Calculations on Zn2In2O5 [R3m] with PBEsol, harmonic yield a lowest optical phonon at Γ (negative if imaginary) by PBEsol of 59 cm⁻¹, a highest phonon at Γ without the LO shift by PBEsol of 679 cm⁻¹, a lowest phonon among the waves that double the cell (negative if imaginary) by PBEsol of -74 cm⁻¹, a most imaginary phonon (negative, or 0 if there is none) by PBEsol of -74 cm⁻¹ and a top of the phonon spectrum by PBEsol of 722 cm⁻¹. Calculations on the (11-20) facet of calciotantite (CaTa4O11) with r2SCAN meta-GGA yield a surface energy of 1.05 J/m². Measurements on AgGaGeS4 (orthorhombic, Fdd2) find a density of 3.9726 g/cm³ (X-ray density). With r2SCAN meta-GGA, we obtain for silver gallium germanium sulfide [I-4] a density of 3.95 g/cm³, an energy above competing phases of 0 meV/atom and a cohesive energy of 3.59 eV/atom. Calculations on Ba6BiP3 [P21/m] with r2SCAN+rVV10 yield a net moment of 0.00 μB per atom.